{"compound": "LaLi5F8", "space_group": "I-4m2", "method": "DFT-PBEsol", "remark": "without LO-TO splitting", "maximum zone-center phonon frequency (no LO-TO splitting) [1/cm]": 536}
{"compound": "tetragonal Ge7Si", "space_group": "P-4m2, No. 115", "method": "DFT (LDA)", "remark": "without LO-TO splitting", "maximum zone-center phonon frequency (no LO-TO splitting) [1/cm]": 394}
{"compound": "monoclinic CN2RuTa2", "space_group": "Pm, No. 6", "method": "DFT-HSE06", "cell volume per atom [Å³/atom]": 11.2}
{"compound": "tetragonal AgCdCsTe2", "space_group": "I-4m2, No. 119", "method": "DFT-PBEsol", "stiffness matrix element C13 [GPa]": 14.74, "stiffness matrix element C33 [GPa]": 31.72, "stiffness matrix element C44 [GPa]": 3.71, "ν_VRH": 0.353, "longitudinal wave velocity of the polycrystalline aggregate [km/s]": 2.321, "speed of sound (shear waves, polycrystal) [km/s]": 1.106}
{"compound": "rhombohedral CNaO3", "space_group": "R-3c, No. 167", "method": "DFT (LDA)", "remark": "doubtful: it includes the strain energy of another functional's geometry", "formation energy [eV/atom]": -1.53}
{"compound": "Cs2ZnCl4", "space_group": "I4/mmm", "method": "DFT-HSE06", "remark": "without LO-TO splitting", "maximum zone-center phonon frequency (no LO-TO splitting) [1/cm]": 231}
{"compound": "tetragonal MgNbPt2", "space_group": "P4/mmm, No. 123", "method": "DFT-HSE06", "stiffness matrix element C44 [GPa]": 120.4, "ν_VRH": 0.262, "longitudinal wave velocity of the polycrystalline aggregate [km/s]": 4.800, "speed of sound (shear waves, polycrystal) [km/s]": 2.728, "Debye temperature from elastic wave velocities [K]": 360.3}
{"compound": "AgZnAsO4", "space_group": "I-4", "method": "PBEsol+D3", "remark": "doubtful", "hole effective mass (harmonic mean over directions) [m0]": 2.084}
{"compound": "orthorhombic Cu2Se2SiTe2Zn", "space_group": "Fmm2, No. 42", "method": "DFT (LDA)", "remark": "doubtful: the gap is so narrow that the bands may be crossed or inverted", "theoretical E_gap [eV]": 0.12}
{"compound": "trigonal C5CrSi3Ti", "space_group": "P3m1, No. 156", "system": "(0001) in-plane biaxial strain of +1%", "method": "DFT-PBEsol", "largest local magnetic moment (spin contribution) [Bohr magnetons]": 1.709, "ΔE vs. the undeformed cell [meV atom⁻¹]": 2.931, "mean in-plane stress σ_∥ (positive = tensile) [GPa]": 4.236}
{"compound": "tetragonal Mg2N2Zn", "space_group": "I4/mmm, No. 139", "system": "P = 8 GPa", "method": "DFT-PBEsol", "remark": "without LO-TO splitting", "maximum zone-center phonon frequency (no LO-TO splitting) [1/cm]": 755}
{"compound": "Ag3Au5", "space_group": "Amm2", "method": "DFT-HSE06", "formation energy [eV/atom]": -0.04}
{"compound": "hexagonal BaMgOPo", "space_group": "P6_3mc, No. 186", "method": "r²SCAN+rVV10", "hole effective mass (harmonic mean over directions) [m0]": 0.415}
{"compound": "tetragonal Li2MnSe4Sn", "space_group": "I-4, No. 82", "method": "DFT-PBEsol", "remark": "doubtful", "hole effective mass (harmonic mean over directions) [m0]": 1.457}
{"compound": "monoclinic CdMgSSe4Zn3", "space_group": "Cm, No. 8", "method": "MACE-MPA-0 (machine-learned potential)", "cell volume per atom [Å³/atom]": 24.8}
{"compound": "orthorhombic O3SrZn2", "space_group": "Immm, No. 71", "system": "(001) in-plane biaxial strain of -1.5%", "method": "DFT-HSE06", "theoretical E_g (direct) [eV]": 3.694}
{"compound": "ErMo5", "space_group": "P4/mmm", "method": "DFT-r2SCAN", "net magnetic moment μ [μB/atom]": 0.49}
{"compound": "Zn3PtSn8", "space_group": "Pm-3m", "method": "r²SCAN+SOC", "remark": "doubtful", "density of electronic states g(E) within roughly 0.4 eV on either side of the Fermi level [states/eV per atom]": 0.468}
{"compound": "trigonal Cd2Mg3Se6Zn", "space_group": "P3m1, No. 156", "method": "DFT-PBEsol", "formation energy [eV/atom]": -0.90}
{"compound": "tetragonal HfSnZr", "space_group": "I4mm, No. 107", "method": "PET-OMat-S (machine-learned potential)", "formation energy [eV/atom]": -0.36}
{"compound": "monoclinic AlCl6Lu", "space_group": "C2, No. 5", "method": "vdW-DF-cx", "formation energy [eV/atom]": -2.04}
{"compound": "tetragonal CuYZr2", "space_group": "P4mm, No. 99", "method": "DFT-HSE06", "remark": "without LO-TO splitting", "maximum zone-center phonon frequency (no LO-TO splitting) [1/cm]": 198}
{"compound": "rhombohedral SSe3Tl3V", "space_group": "R3m, No. 160", "method": "DFT-HSE06", "mixing enthalpy with respect to I-43m Tl3VS4 and I-43m Tl3VSe4 [meV atom⁻¹]": -1.643}
{"compound": "rhombohedral I6Li2Ti", "space_group": "R-3, No. 148", "method": "PET-OMAD-S+D3(BJ) (machine-learned potential)", "formation energy [eV/atom]": -1.29}